Computed values

formula & functional & remark & reaction energy (each species adsorbed separately) [eV] \\
\hline
CCHCHCCHC(a) → CHCCHCHC(a) + C(a) on the ruthenium (10$\bar{1}$1) surface & optB88-vdW//rev-vdW-DF2 & not checked against measurements & 0.00 \\
MoO$_2$Cl$_2$* → MoO$_2$Cl* + Cl* on Mo(111) & rev-vdW-DF2 & this method puts whole depositions too far uphill & -0.64 \\